Calculated properties

Sr2YO3 (P-3m1, no. 164), P-3m1 order with 17% unlike pairs by SCAN+rVV10 (remark: doubtful: it includes the strain energy of another functional's geometry) → formation energy -3.1 eV atom⁻¹
Mg2Ir3Ga (R-3m) by MS-PBEl → formation energy -0.3 eV atom⁻¹
HfPdAu6 (C2, no. 5) by MACE-MPA-0 (machine-learned potential) → formation energy -0.3 eV atom⁻¹
Sr3Pd (P6322) by optB88-vdW (remark: doubtful: it includes the strain energy of another functional's geometry) → formation energy -0.4 eV atom⁻¹
FeCdSn5 (Ama2, no. 40) by SCAN (remark: doubtful: it includes the strain energy of another functional's geometry) → formation energy 0.2 eV atom⁻¹
AgBr4 (C2/m, no. 12) by HSE06+D3(BJ) (remark: doubtful: it includes the strain energy of another functional's geometry) → formation energy -0.2 eV atom⁻¹
Rh4AuIn3 (P4/mmm, no. 123) by r²SCAN → formation energy -0.4 eV atom⁻¹
MnGeF4 (C2/c, no. 15) by HSE06 (remark: doubtful: it includes the strain energy of another functional's geometry) → formation energy -2.4 eV atom⁻¹
HfTaSe3Te (Pm, no. 6) by MS-B86bl (remark: doubtful: it includes the strain energy of another functional's geometry) → formation energy -0.9 eV atom⁻¹
CoMnNi4 (Pm, no. 6) by PBEsol → formation energy 0.0 eV atom⁻¹
TaAl2 (P6422, no. 181) by PBEsol → formation energy -0.1 eV atom⁻¹
YLu3Cu4C4 (Cmmm) by r²SCAN → formation energy -0.3 eV atom⁻¹
MnInF6 (R-3m, no. 166) by HSE06 → formation energy -2.2 eV atom⁻¹
In4GaP4Bi (R3m, no. 160) by SevenNet-0 (machine-learned potential) → formation energy -0.2 eV atom⁻¹
Zr6AlGaN2 (Amm2) by SevenNet-0 (machine-learned potential) → formation energy -1.0 eV atom⁻¹
TaMoCN (R-3m, no. 166) by r²SCAN → formation energy -0.5 eV atom⁻¹
CsRb2ReO4 (I-4, no. 82) by r2SCAN-L → formation energy -1.8 eV atom⁻¹
ZrRu5Si4 (P4/mmm, no. 123) by MACE-MPA-0 (machine-learned potential) → formation energy -0.6 eV atom⁻¹
TaAu2 (Immm) by TM (remark: doubtful: it includes the strain energy of another functional's geometry) → formation energy 0.0 eV atom⁻¹
Pb3ZnSnS5 (R3m, no. 160) by HSE06 → formation energy -0.5 eV atom⁻¹
CaLa5S8 (I-4, no. 82) by BLYP (remark: doubtful: it includes the strain energy of another functional's geometry) → formation energy -2.2 eV atom⁻¹
ReFeRhGe (F-43m, no. 216) by PBEsol → formation energy 0.2 eV atom⁻¹
BaPbSc4O8 (Pm, no. 6) by LDA (remark: doubtful: it includes the strain energy of another functional's geometry) → formation energy -3.3 eV atom⁻¹
FeCu2Al4 (R-3m, no. 166) by r²SCAN → formation energy -0.2 eV atom⁻¹
Pb2HgSnTe4 (R3m) by AM05 (remark: doubtful: it includes the strain energy of another functional's geometry) → formation energy -0.3 eV atom⁻¹
quaternary Heusler CrFeCoGe (F-43m, no. 216) by SCAN+rVV10 (remark: doubtful: it includes the strain energy of another functional's geometry) → formation energy -0.1 eV atom⁻¹
Hg2Zn5S7 (I-4m2) by LDA → formation energy -0.8 eV atom⁻¹
As2Sb2Se3Te3 (Pm, no. 6) by SG4 → formation energy 0.0 eV atom⁻¹
Hf2PdZn (Fm-3m) by LDA (remark: doubtful: it includes the strain energy of another functional's geometry) → formation energy -0.4 eV atom⁻¹
SbSeBr (antimony selenide bromide) (P3m1, no. 156), P3m1 order with 25% unlike pairs by rSCAN (remark: doubtful: it includes the strain energy of another functional's geometry) → formation energy -0.3 eV atom⁻¹
Ba2Mg4PdPt (Pm, no. 6) by MACE-MPA-0 (machine-learned potential) → formation energy -0.5 eV atom⁻¹
CsTaBr3 (P63/mmc, no. 194) by mBEEF (remark: doubtful: it includes the strain energy of another functional's geometry) → formation energy -1.1 eV atom⁻¹